{"compound": "Hf₂GeTe₂", "space_group": "No. 164", "method": "r2SCAN+rVV10", "density [g/cm³]": 8.67, "energy above competing phases [meV/atom]": 19, "cohesive energy [eV/atom]": 5.35, "states at Fermi level [per eV per atom]": 0.24}
{"compound": "wurtzite indium phosphide", "method": "HSE06+D3", "formation energy [eV/atom]": -0.29, "experiment": "InP (F-43m): formation enthalpy = -88.7 kJ/mol (298 K)"}
{"compound": "nickel hafnium sulfide NiHfS₂", "space_group": "No. 11", "method": "DFT-r2SCAN", "theoretical least direct gap [eV]": 0.41}
{"compound": "barium tin nitride Ba₃SnN", "space_group": "No. 123", "method": "DFT-r2SCAN", "volume [Å³/atom]": 34.0}
{"compound": "Y₂CI₂", "space_group": "No. 164", "method": "r2SCAN+rVV10", "lowest optical vibration at Γ [cm⁻¹]": 59, "highest vibration at Γ, with the longitudinal shift [cm⁻¹]": 510, "mean frequency of the polar vibrations [cm⁻¹]": 119}
{"compound": "lithium nickel silicide LiNi₂Si", "space_group": "No. 225", "method": "r2SCAN, from the Fermi surface", "mean plasma frequency [eV]": 6.96}
{"compound": "RaCuSF", "space_group": "No. 129", "method": "r2SCAN+rVV10", "change of the mean refractive index with pressure [10⁻³ per GPa]": 4.70, "largest stress-optic coefficient [per TPa]": 15.8, "largest acousto-optic figure of merit for longitudinal sound [10⁻¹⁵ s³/kg]": 3.83, "largest Brillouin figure n⁷p²/ρv [10⁻⁹ m² s/kg]": 118.5}
{"compound": "CeNiZn intermetallic", "space_group": "No. 189", "method": "DFT-r2SCAN", "formation energy [eV/atom]": -0.37}